An F atom (bonded to Hf of the surface; F-surface Hf 2.01 Å) of reacted NF3 (split into NO (with O from the slab, with no bond to the surface) and 3 × F (on Hf)) on fluorinated (001)-oriented m-HfO2 slab with 7.6 bridge-bonded F atoms per nm² (coverage 0.95 per nm²) was studied in PBEsol ΔSCF on r²SCAN+rVV10 geometries (remark: not checked against measurements; one of several forms of this termination; the surface is metastable, as it has a lower form; other products may be lower), where its F 1s binding energy minus that of F bonded to N in gaseous NF3 equals -4.98 eV.
An F atom (bonded to N; one of 3 alike) of intact adsorbed NF3 on bare (0001)-oriented cobalt surface (coverage 1.19 per nm²) was studied in PBEsol ΔSCF on r²SCAN+rVV10 geometries (remark: not checked against measurements; at best metastable, as a reacted form is lower), where its ΔBE(F 1s) vs. F bonded to N in NF3(g) (adsorbate-free surface work function Φ added) equals -3.83 eV.
An F atom (in C5HF6O2; bonded to C; one of 6 alike) of reacted hexafluoroacetylacetone (enol) (split into C5HF6O2 (on In) and H (on O)) on hydroxylated bixbyite In2O3(111), with 3.4 bridging OH per nm² (coverage 0.56 per nm²) was studied in PBEsol ΔSCF on r²SCAN+rVV10 geometries (remark: not checked against measurements; other products may be lower), where its F 1s binding energy shift with respect to F bonded to C in Hhfac vapor, average of 6 like atoms equals -2.01 eV.
An F atom (bonded to S; one of 5 alike) of intact adsorbed SF6 on clean β-Si3N4(0001) slab (coverage 0.67 per nm²) was studied in r²SCAN ΔSCF on r²SCAN+rVV10 geometries (remark: not checked against measurements; the surface is metastable, as it has a lower form; at best metastable, as a reacted form is lower; less sure, as electrons probably drifted into a level that the hole pulls down), where its F 1s binding energy minus that of F bonded to S in gaseous SF6 equals -0.69 eV and its F 1s core-level shift minus its initial-state part, relative to F bonded to S in gas-phase SF6 equals -2.23 eV.
Within r²SCAN ΔSCF, F on O's site next to Zr on Y's site in cubic Y2O3 (Ia-3) (charge -2, on the Y site with 6 O at 2.25 to 2.33 Å, atom: F with 4 Y at 2.30 to 2.41 Å and 5 O at 2.57 to 2.71 Å, part of the defect) (remark: such values missed their lab check, which had only other elements; the ground state's spin is unsure) is found to have a F 1s BE shift referenced to the fluorine-on-oxygen defect with charge +1 of -2.07 eV, a F 1s initial-state CLS vs. F_O (q = +1) of -1.90 eV and a F 1s XPS shift due to final-state effects (referenced to fluorine substituting for oxygen in the +1 charge state) of -0.17 eV.
An F atom (in a molecule with no bond to the surface; bonded to C; F-C 1.35 Å; one of 2 alike) of intact adsorbed hexafluorobutadiene on amorphous Al2O3 with 7.2 OH per nm² (coverage 0.90 per nm²) was studied in PBEsol ΔSCF on r²SCAN+rVV10 geometries (remark: not checked against measurements; one small patch, and a learned potential made the glass; the surface is metastable, as it has a lower form), where its gas-phase-referenced F 1s CLS (C4F6, F bonded to C, F–C 1.35 Å) equals -1.30 eV.
An F atom (in F6W; bonded to W; one of 2 alike) of reacted WF6 (split into F5W (on O and Zn) and F (on Zn)) on fluorinated wurtzite ZnO(10-10), with 11.9 F per nm² (coverage 0.75 per nm²) was studied in PBEsol ΔSCF on r²SCAN+rVV10 geometries (remark: not checked against measurements; the surface is metastable, as it has a lower form; other products may be lower; less sure, as electrons probably drifted into a level that the hole pulls down), where its F 1s binding energy minus that of F bonded to W in gaseous WF6 equals -1.43 eV.
Within r²SCAN ΔSCF on r²SCAN+rVV10 geometries, an F atom (bonded to Ge of the surface) of reacted SF6 (split into F3S (on Ge), F (on Ge) and 2 × F (on Si)) on bare Si0.5Ge0.5(100), with buckled dimers (p(2×2)) (coverage 0.82 per nm²) (remark: not checked against measurements; one random arrangement of the alloy; other products may be lower) is found to have a F 1s binding energy minus that of F bonded to S in gaseous SF6 of -5.96 eV, an initial-state term of ΔEB(F 1s) relative to F attached to S in SF6 gas of -2.94 eV and a F 1s core-level shift minus its initial-state part, relative to F bonded to S in gas-phase SF6 of -3.02 eV.
An F atom (bonded to Mo; F-Mo 1.86 Å; one of 2 alike) of intact adsorbed MoF6 on bare (111)-oriented aluminum surface (coverage 0.91 per nm²) was studied in r²SCAN ΔSCF on r²SCAN+rVV10 geometries (remark: not checked against measurements; at best metastable, as a reacted form is lower; a charge-transfer final state, so the main line may lie higher), where its ΔBE(F 1s) vs. F bonded to Mo in MoF6(g) (adsorbate-free surface work function Φ added) equals -5.54 eV and its F 1s BE shift due to final-state effects, referenced to F bound to Mo in MoF6 vapor (WF of the adsorbate-free surface added to the BE) equals -2.52 eV.
An F atom (bonded to C; one of 6 alike) of intact adsorbed hexafluoroacetylacetone (enol) on bare, unpassivated (110) NiAl (coverage 1.08 per nm²) was studied in RPBE ΔSCF on r²SCAN+rVV10 geometries (remark: not checked against measurements), where its core-level F 1s binding-energy shift (relative to F bonded to C in gaseous Hhfac, a mean over 6 such atoms, after adding the adsorbate-free surface's work function) equals -2.18 eV.
An F atom (bonded to Mo, and to Ga of the surface; one of 3 alike) of intact adsorbed MoF6 on clean β-Ga2O3(010) slab (coverage 0.73 per nm²) was studied in r²SCAN ΔSCF on r²SCAN+rVV10 geometries (remark: not checked against measurements; the surface is metastable, as it has a lower form; partly dissociated, with a bond stretched by over 18%; at best metastable, as a reacted form is lower; a bond of the surface opens), where its F 1s binding energy minus that of F bonded to Mo in gaseous MoF6 equals -2.11 eV, its initial-state term of ΔEB(F 1s) relative to F attached to Mo in MoF6 gas equals -1.25 eV and its F 1s core-level shift minus its initial-state part, relative to F bonded to Mo in gas-phase MoF6 equals -0.86 eV.
Within HSE06 ΔSCF on r²SCAN+rVV10 geometries, an F atom (in F4W; bonded to W; accepting an H bond from O; one of 2 alike) of the adsorbed product of the step O-H* + O-WF5* → (O)2WF4* + HF (earlier: WF6 binds at O-H and loses F as HF) on α-cristobalite SiO2(101) surface with 4.9 single silanol groups per nm² (coverage 0.61 per nm²) (remark: not checked against measurements; the product may have lower forms; less sure, as electrons probably drifted into a level that the hole pulls down) is found to have a F 1s binding energy minus that of F bonded to W in gaseous WF6 of -1.51 eV.